First-principles data

crystal & symmetry & case & method & remark & result \\
\hline
a bilayer of SnSSe (Se-Sn-S from the bottom) on GaSe in AbbA AbC stacking & - & sites lettered from the bottom, anions in capitals, strained to a common lattice & rev-vdW-DF2 & not checked against measurements & electrostatic potential difference (vacuum above minus vacuum below) -408.6 mV \\
interstitial Ga near the a-Al2O3/a-InGa3Zn2O8 interface & - & 6.8 Å into the amorphous InGa3Zn2O8 from interface 1, bonded to 4 O at charge +3, bonded to 1 In + 3 O at charge +1 & DFT-HSE06 & one site in one model; one charge is only metastable; the glass itself may hold the carrier; not converged with the cell's size; this method missed its lab check; includes rebonding & 1D configuration coordinate offset ΔQ, charge states +3/+1 17.5 amu^½ Å \\
amorphous In-Ga-Zn oxide (In:Ga:Zn = 2:1:3) & - & O atom (bonded to 1 In, 1 Ga and 2 Zn; to 1 Ga and 2 Zn without the defect; 2.61 Å from the defect) at two interstitial H from a split H2 (charge 0; as one H on metal and a hydroxyl; the metals nearest to either H are Zn at 1.7 Å, Zn at 1.8 Å, Zn at 2.2 Å, In at 2.6 Å and In at 2.8 Å) & LAK on r2SCAN geometries & such values missed their lab check; a learned potential made the glass & C_Q(¹⁷O) -1.88 MHz \\
reaction Cu(hfac)(cod)(g) + 2/3 [AlH(CH3)2]3(g) → CuAl(s) + Al(hfac)(CH3)2(g) + cod(g) + 2 CH4(g) & - & cod: 1,5-cyclooctadiene, hfac: hexafluoroacetylacetonate & rev-vdW-DF2 & this method missed its lab check, putting depositions too far uphill & E_elec(products) − E_elec(reactants) -2.89 eV; free energy of reaction, ΔG_r, at 200 °C and a partial pressure of 1 bar for each gas -4.17 eV; free energy of reaction, ΔG_r, at 300 °C and a partial pressure of 1 bar for each gas -4.45 eV; free energy of reaction, ΔG_r, at 400 °C and a partial pressure of 1 bar for each gas -4.72 eV \\
Zn2SiO4 in the amorphous state & - & reaction Si-O + H2 → Si-H + H-O of one molecule with one Si-O bond, at one 1.61 Å bond picked as typical, with the attacked Si bonded to 4 O, and the leaving O to 1 Si and 2 Zn at angles of 118° and 148° to the bond & r2SCAN+rVV10 & this method missed its lab check on reaction energies; a learned potential made the glass; the search is unsure in glasses with a metal; reducing the cations instead may be far more favourable; the attacked bond doesn't fully break & reaction Gibbs energy at 25 °C and 1 bar partial pressure of each gas 1.73 eV; reaction Gibbs energy at 400 °C and 1 bar partial pressure of each gas 2.22 eV; reaction Gibbs energy at 900 °C and 1 bar partial pressure of each gas 2.88 eV \\
additional titanium atom in the amorphous Al3O3N matrix & - & mean over cells' lowest sites & HSE06 on r2SCAN geometries & not checked against measurements; a learned potential made the glass & (+4/+3) defect level above the top of the valence band 2.14 eV; (+3/+2) defect level above the top of the valence band 2.60 eV; (+2/+1) defect level above the top of the valence band 3.39 eV; (+1/0) defect level above the top of the valence band 3.73 eV \\
CH3CH(CH3)OH* → CH3CH(CH2)OH* + H* on Ru(0001) at a MeCp precoverage of 1.9 nm⁻² & - & 1.59 nm² cell & harmonic transition-state theory on rev-vdW-DF2 & this method missed its lab check on clean surfaces' barriers; may be too fast, as any rise to the separated fragments isn't counted & log₁₀ of the forward rate constant k_f (s⁻¹) at 200 °C 5.6; log₁₀ of the forward rate constant k_f (s⁻¹) at 300 °C 6.7; log₁₀ of the forward rate constant k_f (s⁻¹) at 400 °C 7.6 \\
Sb_6/O-TiN(111) (full O layer on the next N sites) & - & lowest form found, unreacted with the surface & DFT-PBEsol & the same calculation in r2SCAN+rVV10 missed its lab check; an idealized termination & E_b = [n E_adatom/slab − E_cluster/slab − (n − 1) E_slab]/n 1.67 eV; detachment energy of one atom to an isolated adatom 1.62 eV; E_bind per atom, free-atom reference (positive = stable) 2.71 eV; ΔE of fission into supported clusters of size 4 and 2 1.65 eV; ΔE of fission into supported clusters of size 3 and 3 1.33 eV \\
adsorbed Pt monomer on ML 1T-HfSe2 & - & - & HSE06+D3(BJ)//r2SCAN+rVV10 & the same calculation in r2SCAN+rVV10 missed its lab check on metal adatoms & adatom adsorption energy E_ads (gas-phase atom as zero, negative if bound) -4.598 eV \\
additional nickel atom in the amorphous Al2SiO5 matrix & - & mean over cells' lowest sites & DFT-r2SCAN & not checked against measurements; a learned potential made the glass & (+2/+1) defect level above the top of the valence band 1.98 eV; (+1/0) defect level above the top of the valence band 3.16 eV; (0/−1) defect level above the top of the valence band 3.49 eV \\
gas-phase dissociative electron attachment e⁻ + Sc(NMe2)2(OH) → Sc(NMe2)2⁻ + OH & - & - & ωB97M-V//ωB97X-D3(BJ) & not checked against measurements & thermodynamic threshold (T = 0 K) 4.98 eV \\
AlN (aluminum nitride) & - & Ga–N defect pair (Ga_Al–N_i), in its lowest form at each charge & DFT-HSE06 & not checked against measurements & lowest principal value of the force dipole tensor at defect charge q = +3, Fermi level at the top of the valence band (positive when it dilates the crystal) 13.1 eV; intermediate principal value of the elastic dipole tensor (positive = expansive) for charge state +3, Fermi level at the VBM 13.9 eV; largest principal value of the elastic dipole tensor in charge state +3 with the Fermi level at the VBM (positive for lattice expansion) 36.4 eV \\
a shorted capacitor of polar (Pca21) Hf0.5Zr0.5O2 (001) between Ta-ended TaN(111) electrodes & - & 8 cation planes thick, ordered alloy, rock-salt TaN strained to fit the film, abrupt single-domain model, polarization counted from cubic fluorite, with 1/2 H added for each outermost cation at its top interface, polarized away from the top interface & LDA on r2SCAN+rVV10 geometries & the same calculation in HSE06 missed its lab check & electron injection barrier at the electrode from which the polarization points away 0.71 eV; electron barrier Φ_e at the interface with positive bound polarization charge 1.54 eV; hole SBH at the interface on the tail side of the polarization vector 3.30 eV; hole Schottky barrier height with polarization pointing toward the interface 2.47 eV \\
pristine Rh(111) & - & C atom (bonded to H and 2 C, and to Rh of the surface; one of 3 alike) of intact adsorbed Ru(EtCp)2, coverage 1.01 per nm² & PBEsol ΔSCF on r2SCAN+rVV10 geometries & its lab check passed, but had no case like this; partly dissociated, with a bond stretched by over 18% & C 1s core-level binding energy relative to E_F (calibrated against one experimental peak) 284.25 eV \\
rhombohedral Pb2ZrTiO6 (PZT 50/50) & R3m & As on the O site, on the 9b site with 1 Zr + 1 Ti + 1 Pb neighbours at a mean 2.19 Å & DD-RSH-CAM & an unsure finite-size correction; this method missed its lab check & (+7/+5) defect level above the top of the valence band 1.50 eV; (+7/+5) defect level below the bottom of the conduction band 2.91 eV \\
aqueous oxidation of the Si-Si bond of SiH-Si under the dimer of a nine-atom cage cut from Si(100) and capped with H (a cluster model of silicon) by peracetic acid & - & 3 further explicit waters, etchant at 1 mol/L, multistep oxidation & ωB97M-V/C-PCM//B3LYP-D4 & this method missed its lab check & Gibbs energy change ΔG for forming the prereaction complex from the separated reactants at 25 °C 33.5 kJ mol⁻¹; ΔG(INT) vs. separated reactants (bond intact, 25 °C) 93.2 kJ mol⁻¹; Gibbs free energy change from the free reactants to the second transition state (Si–O bond forms as the Si–Si and O–O bonds break) at 25 °C 118.8 kJ mol⁻¹; Gibbs energy ΔG of the post-reactive complex relative to the reactants at infinite separation (25 °C) -448.2 kJ mol⁻¹ \\
Hf at a Σ = 19 (116)[1-10] symmetric tilt GB in body-centred cubic Mo & - & one solute atom per 0.61 nm² & RPBE & the same calculation in r2SCAN missed its lab check & E_seg at the most favorable segregation site, relative to a substitutional site in bulk Mo (negative if bound) -1.14 eV \\
Al2O3 layer on the (0001) surface of Al0.25Ga0.75N & - & Al atom (bonded to 4 O at 1.74 to 1.85 Å; 3.3 Å from the defect's centre; 4.8 Å into the amorphous Al2O3 from the interface at the Ga face (0001) of Al0.25Ga0.75N) at interstitial H (charge +1; 4.9 Å into the amorphous Al2O3 from the interface at the N face (000-1) of Al0.25Ga0.75N) in a stack & HSE06 ΔSCF & atoms' shifts narrowly missed their lab check; one small model of the interface; the glass has partly ordered; the frozen core made Al's shifts 12% off in test molecules; includes this model's interface dipole & Al 2p XPS chemical shift relative to the average binding energy inside defect-free Al0.25Ga0.75N 2.00 eV \\
aqueous conversion of [CrO2(C2O4)(H2O)] (distorted trigonal bipyramidal, singlet, ligand bound by 2 carboxyl O) to [CrO2(C2HO4)(OH)] (tetrahedral, singlet, ligand bound by 1 carboxyl O, protonated at carboxyl O) & - & balanced by liquid water; ligand, in any protonation state: oxalate & r2SCAN-D4/SMD//B3LYP-D4 with no outer waters & not checked against measurements & standard ΔG at 25 °C 4.2 kJ mol⁻¹ \\
GaN (gallium(III) nitride) & - & Sn on the Ga site, charge +1 & PBEsol (partly with r2SCAN force constants) + T-matrix & not checked against measurements; the defect's scattering is probably a little low; a charged defect's resonance can depend on the cell's size & lowest phonon scattering resonance frequency (sharp or broad) from phase-shift analysis 3.9 THz \\
hexagonal WC (tungsten carbide) & P-6m2 & isolated 0.71 nm thick (0001) slab, 5 atomic layers, both faces W-terminated, with 6.8 F atoms/nm² adsorbed in an ordered layer on the top face, 300 K, current along [1-100] & DFT-r2SCAN & not checked against measurements & Sharvin conductance per unit width 5.13 G₀/nm; area-normalized ballistic conductance 0.560 ×10¹⁵ S/m²; ballistic conductance per unit area relative to bulk 2.12; conductivity relative to bulk at the same constant relaxation time 1.47; ballistic conductance relative to the clean film along the same crystal direction 1.09 \\
amorphous In-Ga-Zn-O (In:Ga:Zn = 2:3:1) & - & O atom (bonded to 1 In and 2 Ga; 3.83 Å from the defect) at interstitial H (charge -1; as H on metal; nearest metals Ga at 1.6 Å, In at 2.0 Å, Zn at 3.0 Å, Ga at 3.1 Å and In at 3.5 Å) & DFT-r2SCAN & such values missed their lab check; a learned potential made the glass; usually not the lowest form at this charge; includes a lasting rearrangement of the glass & C_Q(¹⁷O) 5.72 MHz; electric field gradient asymmetry parameter 0.28 \\
a free-standing (0001) film of 7 cation layers cut from α (corundum, R-3c) Al2O3 & - & indexed on a 4.8 × 4.8 × 13.0 Å cell, 2×2 cell, bare, doped with 1 La for Al per 78 Å² cell, dopants in the second cation layer & one-shot HSE06 on r2SCAN+rVV10 orbitals and geometries & the same calculation in r2SCAN+rVV10 missed its lab check & La segregation energy with respect to the middle of the slab (negative values favour segregation) -1.742 eV per La \\
4H-silicon carbide & - & Mg–Si defect pair (Mg_Si–Si_C), 4H polytype, charge +3, spin 1/2, on the quasi-cubic site of C and the quasi-cubic site of Si, about Cs symmetry, nucleus: Si with 4 C at 1.86 to 1.89 Å, 2.86 Å from the atom with the most spin, mean of 3 alike & DD-PBE0 on HSE06 geometries & - & site spin magnetisation (Voronoi-cell integration) 0.016 electrons \\